Simulation summary

When Ba2OSe in Pmn21, orthorhombic is calculated with r2SCAN+rVV10 shifted to the HSE06 gap, the direct optical absorption onset E_onset at 1 μm⁻¹ is 2.96 eV, the calculated energy difference ΔE (absorption onset minus band gap) is 0.07 eV, the direct optical absorption onset E_onset at 10 μm⁻¹ is 3.82 eV, the absorption coefficient at 589 nm from direct transitions is 0.00 per μm and the ideal solar cell efficiency η (thickness L = 0.5 μm, direct absorption) is 4.6 %.